Calculated properties

PbSbO2Cl (space group Cmcm) by r2SCAN -> ΔHf -1.45 eV per atom
PtIn4 (space group I41/amd) by r2SCAN -> ρ 8.89 g/cc, ΔE vs. competing phases 24 meV atom⁻¹, cohesive energy Ec 3.40 eV per atom, N(EF) 0.41 per eV per atom